Langmuir–Hinshelwood step cyclo[CH(O)CHCH2CH2CHCH](a) + O(a) → cyclo[CH(O)CHCHCH2CHCH](a) + OH(a) over Rh(100)
functional: harmonic transition-state theory on RPBE//rev-vdW-DF2
log₁₀(k_1/s⁻¹), forward step, per site with θ = 1 for each adsorbed reactant, T = 200 °C: 0.6
log₁₀(k_1/s⁻¹), forward step, per site with θ = 1 for each adsorbed reactant, T = 300 °C: 2.7
log₁₀(k_1/s⁻¹), forward step, per site with θ = 1 for each adsorbed reactant, T = 400 °C: 4.2

SiH2I2* dissociation to SiH2I* and I* on N(CH3)2-precovered (3.7 nm⁻²), Si-terminated C54-TiSi2(111), surface cell area 1.36 nm²
functional: harmonic transition-state theory on r²SCAN+rVV10//rev-vdW-DF2
remark: the same calculation in rev-vdW-DF2 missed its lab check on clean surfaces' barriers; it may split as it lands; the layer rearranges into a higher form than its reference, and a lower one may exist
log10 of the forward rate coefficient in s⁻¹ at 200 °C: 4.9
log10 of the forward rate coefficient in s⁻¹ at 300 °C: 6.2
log10 of the forward rate coefficient in s⁻¹ at 400 °C: 7.1

reaction Sc(Me-amd)3* → Sc(CH3NC(CH3)NCH2)(Me-amd)2* + H* on Al/Sc-terminated Al3Sc(111) precovered with 6.9 H per nm², 2.03 nm² cell, Me-amd: N,N'-dimethylacetamidinate
functional: harmonic transition-state theory on optB88-vdW//rev-vdW-DF2
remark: the same calculation in rev-vdW-DF2 missed its lab check on clean surfaces' barriers; the layer rearranges into a higher form than its reference, and a lower one may exist; the search may have missed a lower arrangement of the layer; may be too fast, as any rise to the separated fragments isn't counted
log10 of the forward rate coefficient in s⁻¹ at 200 °C: 2.3
log10 of the forward rate coefficient in s⁻¹ at 300 °C: 4.2
log10 of the forward rate coefficient in s⁻¹ at 400 °C: 5.6
log10 γ (reaction probability per gas-phase collision with the surface, no blocking by the layer, 300 °C): -0.5

the reaction SiH3CH3* → CH3* + SiH3* on Si-terminated NbSi2(10-12) precovered with 16.3 F per nm², 1.53 nm² cell
functional: harmonic transition-state theory on RPBE//rev-vdW-DF2
remark: the surface itself rearranges; it may split as it lands; the layer has a lower arrangement that the search missed; the layer rearranges into a higher form than its reference, and a lower one may exist; may include a further rebuilding of the surface; a lower path, on which other bonds change too, may exist; the reactant is unbound in this method, so this means little
log10 of the forward rate coefficient in s⁻¹ at 200 °C: -42.3
log10 of the forward rate coefficient in s⁻¹ at 300 °C: -33.0
log10 of the forward rate coefficient in s⁻¹ at 400 °C: -26.4

SiH3N(CH3)2* dissociation to SiH2N(CH3)2* and H* on the Co/Si-terminated CoSi(100) surface at a preadsorbed CH2CHCH2 coverage of 3.4 nm⁻², surface cell area 1.17 nm²
functional: harmonic transition-state theory on RPBE//rev-vdW-DF2
remark: an adsorbed state may be short-lived; it may split as it lands; the barrier may be too high, as the path starts above the reactants' lowest state; the layer rearranges into a higher form than its reference, and a lower one may exist; may be too fast, as any rise to the separated fragments isn't counted; the reactant is unbound in this method, so this means little
log10 of the forward rate coefficient in s⁻¹ at 200 °C: 6.9
log10 of the forward rate coefficient in s⁻¹ at 300 °C: 7.9
log10 of the forward rate coefficient in s⁻¹ at 400 °C: 8.6

the reaction Al(EtCp)(CH3)* → Al(EtCp)* + CH3* on Al/Ir-terminated IrAl(110)
functional: harmonic transition-state theory on rev-vdW-DF2
remark: this method missed its lab check on barriers; an adsorbate's ring lies on the surface, and has nearly left its metal; close to its periodic image, so may depend on the cell's size; a lower path, on which other bonds change too, may exist; a much lower path may exist
log10 of the forward rate coefficient in s⁻¹ at 200 °C: -6.7
log10 of the forward rate coefficient in s⁻¹ at 300 °C: -3.5
log10 of the forward rate coefficient in s⁻¹ at 400 °C: -1.3

reaction Ru(tmm)(CO)3* → Ru(tmm)(CO)2* + CO* on Ru(0001) precovered with 7.5 CO per nm², 1.59 nm² cell, tmm: trimethylenemethane
functional: harmonic transition-state theory on RPBE//rev-vdW-DF2
remark: an earlier saddle may be higher; may be too fast, as any rise to the separated fragments isn't counted; the reactant is unbound in this method, so this means little
log10 of the forward rate coefficient in s⁻¹ at 200 °C: 12.3
log10 of the forward rate coefficient in s⁻¹ at 300 °C: 12.4
log10 of the forward rate coefficient in s⁻¹ at 400 °C: 12.5

dissociation of adsorbed CHC into adsorbed C2 and H on Mo/Si-terminated tetragonal MoSi2(110)
functional: harmonic transition-state theory on rev-vdW-DF2
remark: this method missed its lab check on barriers
log10 of the forward rate coefficient in s⁻¹ at 200 °C: 3.7
log10 of the forward rate coefficient in s⁻¹ at 300 °C: 5.4
log10 of the forward rate coefficient in s⁻¹ at 400 °C: 6.7
log10 of the reverse reaction rate per site in s⁻¹ at unit coverages and 300 °C: 6.0

reaction AlH(acac)* → Al(acac)* + H* on Al/Cu-terminated η2-CuAl(001) (axes b < c < a), acac: acetylacetonate
functional: harmonic transition-state theory on RPBE//rev-vdW-DF2
log10 of the forward rate coefficient in s⁻¹ at 200 °C: 0.9
log10 of the forward rate coefficient in s⁻¹ at 300 °C: 3.1
log10 of the forward rate coefficient in s⁻¹ at 400 °C: 4.6
log10 of the reverse reaction rate per site in s⁻¹ at unit coverages and 300 °C: 8.0

SiH2I2* → SiH2I* + I* step on Si-terminated Mo3Si(110) at a PF3 precoverage of 3.7 nm⁻², surface cell area 1.35 nm²
functional: harmonic transition-state theory on RPBE//rev-vdW-DF2
remark: the layer rearranges into a higher form than its reference, and a lower one may exist; only an estimate, as no saddle converged; the reactant is unbound in this method, so this means little
log10 of the forward rate coefficient in s⁻¹ at 200 °C: 11.6
log10 of the forward rate coefficient in s⁻¹ at 300 °C: 11.8
log10 of the forward rate coefficient in s⁻¹ at 400 °C: 11.8

Ir(acac)3* → Ir(acac)2* + acac* on Ir(100), acac: acetylacetonate
functional: harmonic transition-state theory on RPBE//rev-vdW-DF2
remark: DFT didn't follow the whole path; the reactant is unbound in this method, so this means little
log10 of the forward rate coefficient in s⁻¹ at 200 °C: -6.3
log10 of the forward rate coefficient in s⁻¹ at 300 °C: -3.0
log10 of the forward rate coefficient in s⁻¹ at 400 °C: -0.6

CN* → C* + N* on the Al-terminated (10-11) surface of Ni2Al3
functional: harmonic transition-state theory on RPBE//rev-vdW-DF2
log10 of the forward rate coefficient in s⁻¹ at 200 °C: -4.1
log10 of the forward rate coefficient in s⁻¹ at 300 °C: -1.1
log10 of the forward rate coefficient in s⁻¹ at 400 °C: 1.0
log10 of the reverse reaction rate per site in s⁻¹ at unit coverages and 300 °C: -17.0

the reaction cyclo[C(CH3)(NCH3)N(CH3)SiH]* → SiHN(C(CH3)(NCH3))(CH3)* on Ni/Si-terminated NiSi(010) (axes b < a < c)
functional: harmonic transition-state theory on rev-vdW-DF2
remark: this method missed its lab check on barriers
log10 of the forward rate coefficient in s⁻¹ at 200 °C: 11.6
log10 of the forward rate coefficient in s⁻¹ at 300 °C: 11.9
log10 of the forward rate coefficient in s⁻¹ at 400 °C: 12.0
common logarithm of the rate constant of the back reaction in s⁻¹ at 300 °C: 7.0

the reaction CHCHCHCHCH* → CHCHCH* + C2H2* on Al-terminated NiAl(100)
functional: harmonic transition-state theory on RPBE//rev-vdW-DF2
log10 of the forward rate coefficient in s⁻¹ at 200 °C: 6.4
log10 of the forward rate coefficient in s⁻¹ at 300 °C: 7.6
log10 of the forward rate coefficient in s⁻¹ at 400 °C: 8.5
log10 of the reverse reaction rate per site in s⁻¹ at unit coverages and 300 °C: -0.6

the reaction SiHF2* → SiHF* + F* on Si/Ti-terminated Ti5Si3(0001)
functional: harmonic transition-state theory on rev-vdW-DF2
remark: this method missed its lab check on barriers; the program warned about an electronic state; the barrier may be too low, as DFT didn't follow the whole path
log10 of the forward rate coefficient in s⁻¹ at 200 °C: 8.7
log10 of the forward rate coefficient in s⁻¹ at 300 °C: 9.5
log10 of the forward rate coefficient in s⁻¹ at 400 °C: 10.0
log10 of the reverse reaction rate per site in s⁻¹ at unit coverages and 300 °C: 2.3

reaction AlH3(N(CH3)3)* → AlH3* + N(CH3)3* on Al/Co-terminated CoAl(110) precovered with 6.6 CO per nm², surface cell area 0.91 nm²
functional: harmonic transition-state theory on RPBE//rev-vdW-DF2
remark: no saddle, and the path may rise further; may be too fast, as any rise to the separated fragments isn't counted
log10 of the forward rate coefficient in s⁻¹ at 200 °C: 7.9
log10 of the forward rate coefficient in s⁻¹ at 300 °C: 8.9
log10 of the forward rate coefficient in s⁻¹ at 400 °C: 9.7
log10 γ (reaction probability per gas-phase collision with the surface, no blocking by the layer, 300 °C): 0.0

the reaction Al(C2H5)Cl* → AlCl* + C2H5* on Al/Cu-terminated θ-CuAl2(101)
functional: harmonic transition-state theory on r²SCAN+rVV10//rev-vdW-DF2
remark: the same calculation in rev-vdW-DF2 missed its lab check on barriers
log10 of the forward rate coefficient in s⁻¹ at 200 °C: 6.0
log10 of the forward rate coefficient in s⁻¹ at 300 °C: 7.1
log10 of the forward rate coefficient in s⁻¹ at 400 °C: 7.9
log10 of the reverse reaction rate per site in s⁻¹ at unit coverages and 300 °C: 6.5

the reaction NH3* + Cl* → NH2* + HCl* on Si-terminated Mo5Si3(110)
functional: harmonic transition-state theory on r²SCAN+rVV10//rev-vdW-DF2
remark: the same calculation in rev-vdW-DF2 missed its lab check on barriers
log₁₀(k_1/s⁻¹), forward step, per site with θ = 1 for each adsorbed reactant, T = 200 °C: -3.2
log₁₀(k_1/s⁻¹), forward step, per site with θ = 1 for each adsorbed reactant, T = 300 °C: -0.5
log₁₀(k_1/s⁻¹), forward step, per site with θ = 1 for each adsorbed reactant, T = 400 °C: 1.5
log10 of the reverse reaction rate per site in s⁻¹ at unit coverages and 300 °C: 7.9

N2H4(ads) → 2 NH2(ads) on Mo(321) with 7.2 preadsorbed Cl atoms per nm², surface cell area 1.11 nm²
functional: harmonic transition-state theory on rev-vdW-DF2
remark: this method missed its lab check on clean surfaces' barriers
log10 of the forward rate coefficient in s⁻¹ at 200 °C: 8.5
log10 of the forward rate coefficient in s⁻¹ at 300 °C: 9.4
log10 of the forward rate coefficient in s⁻¹ at 400 °C: 10.0
log10 of the reverse reaction rate per site in s⁻¹ at unit coverages and 300 °C: -14.8

reaction ZrF4* + Al* → ZrF3* + AlF* on Al-terminated D023-ZrAl3(110)
functional: harmonic transition-state theory on r²SCAN+rVV10//rev-vdW-DF2
remark: the same calculation in rev-vdW-DF2 missed its lab check on barriers; the saddle is only one stage's, and another may be higher; DFT didn't follow the whole path
log₁₀(k_1/s⁻¹), forward step, per site with θ = 1 for each adsorbed reactant, T = 200 °C: -1.7
log₁₀(k_1/s⁻¹), forward step, per site with θ = 1 for each adsorbed reactant, T = 300 °C: 0.9
log₁₀(k_1/s⁻¹), forward step, per site with θ = 1 for each adsorbed reactant, T = 400 °C: 2.7
log10 of the reverse reaction rate per site in s⁻¹ at unit coverages and 300 °C: 8.5

Co(CO)3(NO)* → Co(CO)2(NO)* + CO* on Co/Si-terminated CoSi2(110)
functional: harmonic transition-state theory on optB88-vdW//rev-vdW-DF2
remark: the same calculation in rev-vdW-DF2 missed its lab check on barriers; a bond is so stretched that an adsorbate may be little more than its pieces; a ligand is bound by another atom than usual; the barrier may be far too high, as the path may not begin at the reactant's lowest pose; it probably has a faster way to split; the saddle is mainly another motion than the bond's breaking
log10 of the forward rate coefficient in s⁻¹ at 200 °C: 7.3
log10 of the forward rate coefficient in s⁻¹ at 300 °C: 8.3
log10 of the forward rate coefficient in s⁻¹ at 400 °C: 9.0

CNC(CH3)NC* → CNC(CH2)NC* + H* on Ni(111)
functional: harmonic transition-state theory on rev-vdW-DF2
remark: this method missed its lab check on barriers
log10 of the forward rate coefficient in s⁻¹ at 200 °C: -4.0
log10 of the forward rate coefficient in s⁻¹ at 300 °C: -1.2
log10 of the forward rate coefficient in s⁻¹ at 400 °C: 0.9
log10 of the reverse reaction rate per site in s⁻¹ at unit coverages and 300 °C: 3.6

loss of one F atom from adsorbed AlH2F to the Al/Ru-terminated RuAl(110) surface, leaving AlH2* and F*
functional: harmonic transition-state theory on rev-vdW-DF2
remark: this method missed its lab check on barriers
log10 of the forward rate coefficient in s⁻¹ at 200 °C: -3.2
log10 of the forward rate coefficient in s⁻¹ at 300 °C: -0.5
log10 of the forward rate coefficient in s⁻¹ at 400 °C: 1.4
log10 of the reverse reaction rate per site in s⁻¹ at unit coverages and 300 °C: 12.9
log10 of the probability of reaction per surface impingement from the gas at 300 °C: 0.0

reaction WOCl4* + Si* -> WOCl3* + SiCl* on silicon-terminated tetragonal WSi2(112) precovered with 14.5 Si/nm², surface cell area 1.24 nm²
functional: harmonic transition-state theory on RPBE//rev-vdW-DF2
remark: the surface itself rearranges; the layer rearranges into a lower form than its reference; the search may have missed a lower arrangement of the layer; only an estimate, as no saddle converged
log₁₀(k_1/s⁻¹), forward step, per site with θ = 1 for each adsorbed reactant, T = 200 °C: 6.3
log₁₀(k_1/s⁻¹), forward step, per site with θ = 1 for each adsorbed reactant, T = 300 °C: 7.6
log₁₀(k_1/s⁻¹), forward step, per site with θ = 1 for each adsorbed reactant, T = 400 °C: 8.5
log10 of the reverse reaction rate per site in s⁻¹ at unit coverages and 300 °C: -4.9

the reaction Hf(HN(CH3)2)(N(CH3)2)CpN* → Hf(N(CH3)2)CpN* + HN(CH3)2* on Hf/N-terminated HfN(100)
functional: harmonic transition-state theory on RPBE//rev-vdW-DF2
remark: the barrier may be far too high, as the path may not begin at the reactant's lowest pose; no saddle, as the path falls straight to the products
log10 of the forward rate coefficient in s⁻¹ at 200 °C: 8.6
log10 of the forward rate coefficient in s⁻¹ at 300 °C: 9.4
log10 of the forward rate coefficient in s⁻¹ at 400 °C: 10.0
log10 of the reverse reaction rate per site in s⁻¹ at unit coverages and 300 °C: 3.1

the reaction SiBr2Cl2* → SiBr2Cl* + Cl* on Si-terminated ZrSi2(021) (axes c < a < b)
functional: harmonic transition-state theory on optB88-vdW//rev-vdW-DF2
remark: the same calculation in rev-vdW-DF2 missed its lab check on barriers; DFT didn't follow the whole path
log10 of the forward rate coefficient in s⁻¹ at 200 °C: 10.1
log10 of the forward rate coefficient in s⁻¹ at 300 °C: 10.5
log10 of the forward rate coefficient in s⁻¹ at 400 °C: 10.8
log10 of the reverse reaction rate per site in s⁻¹ at unit coverages and 300 °C: -3.8
log10 of the probability of reaction per surface impingement from the gas at 300 °C: -1.8

the reaction H2* → 2 H* on Al-terminated Al3Ta(110) precovered with 8.6 Cl per nm², 1.4 nm² cell
functional: harmonic transition-state theory on r²SCAN+rVV10//rev-vdW-DF2
remark: the same calculation in rev-vdW-DF2 missed its lab check on clean surfaces' barriers; the surface itself rearranges; the layer has a lower arrangement that the search missed; may include a further rebuilding of the surface; the saddle is mainly another motion than the bond's breaking
log10 of the forward rate coefficient in s⁻¹ at 200 °C: 2.8
log10 of the forward rate coefficient in s⁻¹ at 300 °C: 4.1
log10 of the forward rate coefficient in s⁻¹ at 400 °C: 5.1

SiCl4* dissociating to SiCl3* and Cl* on δ-Ni2Si(100) (b < a < c), Ni-terminated and precovered with 22.9 Ni/nm², surface cell area 1.05 nm²
functional: harmonic transition-state theory on RPBE//rev-vdW-DF2
remark: the saddle is mainly another motion than the bond's breaking; may be too fast, as any rise to the separated fragments isn't counted; further bonds break past the saddle; the reactant is unbound in this method, so this means little
log10 of the forward rate coefficient in s⁻¹ at 200 °C: 9.6
log10 of the forward rate coefficient in s⁻¹ at 300 °C: 10.1
log10 of the forward rate coefficient in s⁻¹ at 400 °C: 10.5

decomposition of Rh(CH2CHCH2)(CO)2* to Rh(CO)2* + CH2CHCH2* on C2H5-covered Al/Rh-terminated RhAl(110) at 4.0 C2H5/nm², surface cell area 1.01 nm²
functional: harmonic transition-state theory on optB88-vdW//rev-vdW-DF2
remark: the same calculation in rev-vdW-DF2 missed its lab check on clean surfaces' barriers; the layer rearranges into a higher form than its reference, and a lower one may exist; DFT didn't follow the whole path; may be too fast, as any rise to the separated fragments isn't counted
log10 of the forward rate coefficient in s⁻¹ at 200 °C: -0.2
log10 of the forward rate coefficient in s⁻¹ at 300 °C: 2.2
log10 of the forward rate coefficient in s⁻¹ at 400 °C: 3.9

SiBrCl2* → SiCl2* + Br* on the Sc/Si-terminated ScSi(010) surface (lattice constants c < a < b)
functional: harmonic transition-state theory on rev-vdW-DF2
remark: this method missed its lab check on barriers
log10 of the forward rate coefficient in s⁻¹ at 200 °C: 11.5
log10 of the forward rate coefficient in s⁻¹ at 300 °C: 11.6
log10 of the forward rate coefficient in s⁻¹ at 400 °C: 11.8
log10 of the reverse reaction rate per site in s⁻¹ at unit coverages and 300 °C: 0.6